First-principles data

We ran binary-encounter-Bethe (BEB) theory on G0W0 levels//ωB97X-D3(BJ) on gaseous YI (name: yttrium monoiodide) (remark: not checked against measurements) and found that its peak total electron-impact ionization cross section is 12.6 Å² and its electron energy at the peak of the ionization cross section is 46 eV.
We ran PBE0-D3(BJ)/SMD//B3LYP-D4 with no outer waters on the aqueous conversion of [TaO(C2H3O2)2(OH)2(H2O)]⁻ (distorted octahedral, singlet, ligand bound by 2 carboxyl O) to [TaO(C2H3O2)2(OH)2]⁻ (pentagonal bipyramidal, singlet, ligand bound by 4 carboxyl O) (balanced by liquid water; ligand, in any protonation state: acetate) (remark: not checked against measurements) and found that its standard Gibbs energy change at 25 °C is 8.1 kJ/mol.
We ran harmonic transition-state theory on r2SCAN+rVV10//rev-vdW-DF2 on the reaction SiHCl3* → SiHCl2* + Cl* on Si-terminated Mo3Si(110) precovered with 3.7 PF3 per nm² (1.35 nm² cell) (remark: the same calculation in rev-vdW-DF2 missed its lab check on clean surfaces' barriers; a lower path, on which other bonds change too, may exist) and found that its log10 of the forward rate constant in s⁻¹ (200 °C) is 3.9, its log10 of the forward rate constant in s⁻¹ (300 °C) is 5.2, its log10 of the forward rate constant in s⁻¹ (400 °C) is 6.2 and its log10 of the backward rate constant in s⁻¹ (300 °C, per site at unit coverages) is 1.9.
When the entrance-channel complex of the gas-phase Hf(CH3O)4 + O → Hf(CH3O)3(HCHO) + OH abstraction (spin triplet) is calculated with PBE0-D3(BJ)//ωB97X-D3(BJ) (remark: not checked against measurements), the enthalpy at 298 K relative to the separated reactants is -48.2 kJ/mol.
When a C atom (in a molecule with no bond to the surface; bonded to 2 H, C and Ru) of intact adsorbed RuCpEt(CO)2 on silanol-terminated SiO2 (α-cristobalite, (101) face) with 4.9 single ≡Si–OH sites per nm² (coverage 0.61 × 10¹⁴ cm⁻²) is calculated with HSE06 ΔSCF on r2SCAN+rVV10 geometries (remark: not checked against measurements), the core-level C 1s binding-energy shift (relative to C bonded to 2 H, C and Ru in gaseous RuCpEt(CO)2) is 0.24 eV.
When migration of the argon interstitial in Ni2Al3 (P-3m1) is calculated with r2SCAN+rVV10 on rescaled r2SCAN geometries (remark: not checked against measurements; reaching this path from the most stable site may cost more), the migration barrier for diffusion in three dimensions (without zero-point energy) is 3.25 eV and the migration barrier for diffusion in three dimensions (with zero-point energy from r2SCAN) is 3.23 eV.
When a shorted capacitor of polar (Pca21) Hf0.5Zr0.5O2 (001) between Mo(110) electrodes (8 cation planes thick, ordered alloy, bcc Mo strained to fit the film, abrupt single-domain model, polarization counted from cubic fluorite, with Ti in place of the metal of the electrode's first plane at its top interface, polarized toward the top interface) is calculated with r2SCAN+rVV10 (remark: not checked against measurements; a band edge is near the Fermi level in r2SCAN+rVV10, so carriers may spill into the film), the out-of-plane zero-field polarization of the structure in the film's middle (counted from cubic fluorite) is 42.7 μC/cm² and the electric displacement field in the film's middle is 39.7 μC/cm².
When a gain peak (mostly the C-H stretch of CH bonded to two C and Hf) in the infrared difference spectrum (after less before, reacting groups only, field normal to the surface, 20 cm-1 line width) of the step Si-H* + HfCp(NMe2)3 → Si-Hf(C5H5)(NMe2)2* + HNMe2 on Si(100)-(2×1), with one H on each dimer atom (1.2 nm² cell) is calculated with r2SCAN+rVV10 (remark: not checked against measurements; the product may have lower forms), the infrared intensity gained (per cell, as that of one line of the same height) is 1.4 km/mol.
We ran DFT (r2SCAN) on Re_i in amorphous Ta75Si25 (atom relaxed after insertion at the largest voids, unweighted mean over sites) (remark: not checked against measurements; a learned potential made the glass) and found that its solution energy (against bulk Re) is 1.06 eV.
When an N atom (bonded to 3 Si at 1.72 to 1.75 Å; 0.0 Å from the defect's centre; 0.2 Å into the Si0.75Ge0.25 from the interface) at an N dangling bond (backed by two Si) (charge 0; spin moment 1 μB; 0.2 Å into the Si0.75Ge0.25 from the interface) in a stack of nitrided SiO2 on Si0.75Ge0.25(110) with the in-plane lattice constant of Si is calculated with HSE06 ΔSCF (remark: atoms' shifts narrowly missed their lab check; one small model of the interface; the mean of any spin-split line; the defect has rebonded away from its first site), the core-level N 1s binding-energy shift (relative to the same atom without the defect) is 0.08 eV.
When Br trapped at a vacancy of Si in Ni3Si (Pm-3m) (Br next to 12 Ni, including the vacancy's formation, Br taken from Br2 gas, removed Si referred to the pure element) is calculated with r2SCAN+rVV10 on rescaled r2SCAN geometries (remark: not checked against measurements), the solution energy (without zero-point energy) is 4.71 eV and the solution energy (with zero-point energy from r2SCAN) is 4.72 eV.
We ran optB88-vdW on rev-vdW-DF2 geometries on an ordered monolayer of the phosphonic acid C10H6F17O3P (R-PO(OH)2 → RPO3H* + ½ H2, R = 1H,1H,2H,2H-perfluorodecyl) on clean RuAl(110) surface (coverage 2.66 molecules nm⁻², 1 per surface cell) (remark: not checked against measurements; r2SCAN+rVV10's magnetism here may be an artefact) and found that its reaction energy per molecule (from the uncoated surface and the gas, negative if favourable) is -3.02 eV.